First-principles data

* Mg2Y2AgAu3 (I4mm): r²SCAN+SOC density of states within about 0.4 eV of the Fermi level 0.476 states/eV per atom, energy of mixing from MgYAu2 and MgYAg2 in the P4/mmm structure -8.978 meV/atom
* Ir5Co4 (I4/mmm): PBEsol (remark: not the ground state) formation energy 0.08 eV per atom
* Cs2WO2F4 (C2/m), (010) surface, 12.3 Å film: r²SCAN calculated smallest direct gap 2.707 eV
* purple plague (AuAl2) (Fm-3m), Sn substituting for Au, 7.69% Sn: OFR2 density of states within about 0.4 eV of the Fermi level 0.259 states/eV per atom
* Hf3V2Se9Te (P3m1): r²SCAN+D3(BJ) density of states within about 0.4 eV of the Fermi level 0.322 states/eV per atom, spin polarisation near the Fermi level 69.58 %, largest spin moment on one atom 1.494 μB
* SrCaSO (I4_1md): PBEsol mean electron effective mass 0.47 electron masses
* Ti5Rh (P4/mmm): LDA density of states within about 0.4 eV of the Fermi level 1.336 states/eV per atom
* NbW2MoS8 (Imm2), Sb(W) center, on 1 of 4 sublattice sites: rev-vdW-DF2 (remark: doubtful: it includes the strain energy of another functional's geometry) substitution energy 5.61 eV
* MoReS3Te (Pm), two-dimensional (2D) nanosheet, thickness of 2 layers: r²SCAN (remark: doubtful: the cells may differ in a second way, such as a distortion that only some of them made, so their differences needn't come from the stated change) density of states within about 0.2 eV of the Fermi level 0.550 states/eV per atom
* TiNbCo4 (C2/m): HSE12s density of states within about 0.4 eV of the Fermi level 0.722 states/eV per atom
* InGaAl4P6 (P3m1), neutral Vac(Al) center (site 4 of 4), 48-atom host supercell: HSE06 (remark: doubtful: the moment doesn't fit the electron count, so bands are partly filled on this k-mesh) calculated widest gap near the Fermi level 0.890 eV, calculated gap between filled and empty levels 0.000 eV, net spin moment of the cell 1.5 μB, largest spin moment on one atom 0.304 μB
* Sc4As3Te (Cmmm), P(Te) center, on 1 of 4 sublattice sites: OFR2 density of states within about 0.4 eV of the Fermi level 0.251 states/eV per atom
* Ni2Cu (I4_1/amd), (001)-oriented surface, 5.2 Å slab: PBEsol density of states within about 0.2 eV of the Fermi level 1.508 states/eV per atom, spin polarisation near the Fermi level -68.40 %, largest spin moment on one atom 0.627 μB
* AgIn2PSe2 (I-4m2), (100)-oriented surface, 4.2 Å slab: PBEsol electron affinity 4.25 eV
* H2Ti6O13 (C2/m), neutral Vac(O) center (site 4 of 7), 42-atom host supercell: GAM net spin moment of the cell 2 μB, largest spin moment on one atom 0.593 μB
* PtN2 (platinum dinitride) (Pa-3), Te(Pt) center, on 1 of 8 sublattice sites: r²SCAN lattice constant a 4.898 Å, mean distance from the doped site to its 6 nearest neighbours 2.244 Å, change in volume per atom 4.887 %